Compound; Symmetry; Theory; Remark; Theoretical band gap [eV]
ThOs4B4; P42/n; HSE06; -; 0.00
CaSnSe₂; P4/mmm; r2SCAN+rVV10; without spin-orbit coupling; 0.00